| Compound | Space group | System | Theory | Remark | Result |
|---|---|---|---|---|---|
| SiC | F-43m | Na_i at the Si-terminated core of the 90° Shockley partial, Burgers vector 1/6⟨112⟩, line along ⟨110⟩, glide plane (111), core structure: glide set, with the double-period reconstruction, one defect per 12.3 Å of line | DFT (r2SCAN) | this method missed its lab check in Si | defect–dislocation interaction energy at defect charge q = +1, with attraction counted as positive 3.21 eV |
| Zn and Hf co-doped wurtzite GaN (16.7% and 16.7% of cation sites, respectively) | - | (0001)-oriented film at +2% biaxial strain, single Ga<sub>32</sub>Zn<sub>8</sub>Hf<sub>8</sub>N<sub>48</sub> special quasirandom structure, lowest unconstrained polarization-switching path found for 48 formula units | r2SCAN+rVV10 | not checked against measurements | polarisation switching barrier 80.3 meV per formula unit |
| clean Ge(111)-(2×2) adatom reconstruction | - | reaction SbCl3(g) → SbCl2* + Cl* (dissociative adsorption; SbCl2 goes to the Ge rest atom and Cl to the Ge adatom) at an adatom and the nearest rest atom (bare Ge and bare Ge), 1.66 nm² surface cell | r2SCAN+rVV10 | - | length of the newly formed Sb-Ge bond in the product 2.67 angstrom; length of the newly formed Cl-Ge bond in the product 2.20 angstrom |
| rock salt ZnO with Se on 8.33% of the anion sites | - | Zn<sub>48</sub>O<sub>44</sub>Se<sub>4</sub> periodic cell, no epitaxial constraint, relaxed lattice | r2SCAN+rVV10 | this method missed its lab check | energy above the wurtzite phase 242.8 meV per formula unit |
| the reaction cyclo[CCH2CHCHCCH2CHCH]* + O* → cyclo[CCH2CHCHCCHCHCH]* + OH* on Rh(100) | - | - | harmonic transition-state theory on r2SCAN+rVV10//rev-vdW-DF2 | the same calculation in rev-vdW-DF2 missed its lab check on barriers; a lower path, on which other bonds change too, may exist | log10 of the forward rate constant in s⁻¹ at 200 °C, per site at unit coverages 2.0; log10 of the forward rate constant in s⁻¹ at 300 °C, per site at unit coverages 3.9; log10 of the forward rate constant in s⁻¹ at 400 °C, per site at unit coverages 5.2; log10 of the reverse rate constant in s⁻¹ at 300 °C, per site at unit coverages 2.6 |
| aqueous oxidation of the Si(OH)<sub>2</sub>-Si back bond at an edge site of an H-capped Si10 cluster modelling silicon (100), by H<sub>2</sub>O<sub>2</sub> with F⁻ | - | microsolvated by 3 additional waters, 1 M etchant with its components preassociated, oxidation via a stepwise route | ωB97M-V/SMD//B3LYP-D4 | this method missed its lab check | gas-phase electronic contribution to the activation free energy at 25 °C 17.3 kJ/mol; implicit solvation term in ΔG‡ (25 °C) 47.3 kJ/mol; ΔZPE term of the free-energy barrier ΔG‡ at 25 °C -6.8 kJ/mol; thermal enthalpy part of the Gibbs energy barrier at 25 °C -0.7 kJ/mol; entropy term (-TΔS) of the free energy barrier at 25 °C 3.8 kJ/mol |
| Zn<sub>0.67</sub>Mg<sub>0.33</sub>O (wurtzite), La content 4.17% of cation sites, compensating cation vacancies 2.08% of cation sites | - | zero stress, one Zn<sub>29</sub>Mg<sub>16</sub>La<sub>2</sub>O<sub>48</sub> special quasirandom structure (SQS), single-domain | r2SCAN+rVV10 | - | e33^clamped-ion -0.44 C m⁻²; relaxed-ion minus clamped-ion piezoelectric constant e33 2.08 C m⁻²; clamped-ion elastic modulus C33 274 GPa |
| 2H-AlN | - | scandium–nitrogen complex (Sc<sub>Al</sub>–N<sub>i</sub>), charge +2, spin 1/2, about Cs symmetry, nucleus: N with 3 Al at 1.86 to 1.91 Å and 1 Sc at 2.02 Å, 2.8 Å from the atom with the most spin, mean of 2 alike | hybrid DFT (HSE06) | - | ¹⁴N isotropic hyperfine coupling constant 1.61 MHz; nitrogen-14 anisotropic hyperfine parameter (A∥ − a)/2 1.10 MHz; C<sub>Q</sub>(¹⁴N) -1.08 MHz; EFG asymmetry (V<sub>xx</sub> − V<sub>yy</sub>)/V<sub>zz</sub> 0.61; integrated spin magnetization in the atom's Voronoi volume 0.017 electrons; integrated s spin density inside the atomic PAW sphere 0.001 electrons |
| SiClI<sub>3</sub>* → SiClI<sub>2</sub>* + I* on the Mo/Si-terminated (110) surface of tetragonal MoSi<sub>2</sub> | - | - | rev-vdW-DF2 | the barrier may be too low, as DFT didn't follow the whole path | r(Si···I) of the scissile bond in the transition structure 3.80 angstrom; imaginary frequency of the transition state (magnitude, rigid slab) 40 cm^-1; net Bader charge of the adsorbate at the transition state -0.69 e; ZPE correction to the forward barrier 0.00 eV |
| reactant complex of the gas-phase ligand exchange Ti(N(CH3)2)4 + BCl3 → Ti(N(CH3)2)3Cl + BCl2N(CH3)2 | - | spin-zero state | ωB97M-V//ωB97X-D3(BJ) | not checked against measurements | enthalpy minus the summed enthalpies of the isolated reactants, all at 298 K -154.3 kJ/mol |
| polar o-HfO<sub>2</sub> co-doped on the cation sublattice with Y (6.25%) and Ta (6.25%) | - | 0% biaxially strained (001) film, disorder represented by a single Hf<sub>28</sub>Y<sub>2</sub>Ta<sub>2</sub>O<sub>64</sub> SQS, concerted polarization flip, polar and spacer layers exchanging roles | DFT (LDA) | the same calculation in r2SCAN+rVV10 missed its lab check; real films switch at far lower fields | E<sub>c</sub> (intrinsic, max. path slope, forward) 15.4 MV/cm; E<sub>c</sub>,int from the path's maximum slope, backward direction 15.6 MV/cm |
| substitutional chlorine impurity (Cl_O) in amorphous In-Ga-Zn-O of composition In:Ga:Zn = 5:1:6 | - | on a threefold-coordinated O site with In neighbors at 2.14, 2.20 and 2.21 Å in the pristine host | DFT (r2SCAN) | a learned potential made the glass; not checked against measurements; one site in one model; includes a lasting rearrangement of the glass | Fermi level, counted upwards from the conduction band minimum, at which the ion takes two electrons and parts into a neutral O vacancy and a distant ion (charge +1) 0.67 eV |
| cubic In<sub>2</sub>O<sub>3</sub> | - | tin–zinc complex (Sn<sub>In</sub>–Zn<sub>In</sub>), +1 charge state, spin-1/2, at In sites with 6 and 6 O neighbors at average distances of 2.19 and 2.19 Å respectively, near-C1 symmetry | r2SCAN on HSE06 geometries | a lower, rearranged state exists | total net spin on indium atoms -0.03 electrons; total net spin on oxygen atoms 1.02 electrons; total net spin on tin atoms 0.00 electrons; total net spin on zinc atoms 0.01 electrons |
| uncovered (110) face of molybdenum | - | band of the bend of CH bonded to two C and two Mo (mixed with the C-C stretch of CH bonded to two C and Mo; C-C stretch of CH bonded to two C and two Mo; the 2nd highest in wavenumber of 7 such; one mode per cell) at the reacting site after the step RuCp2 → Ru(C5H5)* + C5H5*, cell area 1.1 nm² | r2SCAN+rVV10 | not checked against measurements; the product may have lower forms | IR intensity per cell with the field normal to the surface 0.0 km/mol |
| RuAl | Pm-3m | interstitial Br, most stable site, Br next to 2 Al and 4 Ru, host Al displaced off the lattice sites, Br taken from Br2 gas | RPBE on rescaled r2SCAN geometries | not checked against measurements; the small cell strains the interstitial, raising its energy | heat of solution without zero-point correction 6.97 eV; zero-point-corrected dissolution energy (zero-point term from r²SCAN) 7.01 eV |
| one H<sub>2</sub>S molecule on free-standing nanoporous graphene (a C10 unit of two fused rings removed, 8 edge atoms each passivated by one H) | - | - | r2SCAN+rVV10 | r2SCAN+rVV10 missed its lab check on the few such cases measured | ΔE<sub>ads</sub> in the physisorption well (negative when bound) -0.270 eV |